Computed values

HSE gives Pd on Ga's site in wurtzite GaN (P63mc) (charge -1, spin 1, about Cs symmetry, nucleus: Ga with 4 N at 1.91 to 1.97 Å, 3.2 Å from the atom with the most spin, mean of 2 alike) (remark: the isotropic part lacks core polarization) a ⁶⁹Ga principal hyperfine coupling constant (smallest in magnitude) of -13.7 MHz, a ⁶⁹Ga A-tensor eigenvalue of intermediate magnitude of -14.3 MHz and a ⁶⁹Ga A-tensor eigenvalue of largest magnitude of -15.6 MHz.